Simulation summary

Formula; Space group; Theory; Result
rhombohedral ordered Sc0.5In0.5N; R-3m, rhombohedral; GGA-PBEsol; "lowest zone-centre optic mode frequency (negative when imaginary) 133.2 cm^-1; average electronic part of the relative permittivity 9.093"
Sc2In2AlN5; C2/m; GGA-PBEsol; lowest zone-centre optic mode frequency (negative when imaginary) 113.5 cm^-1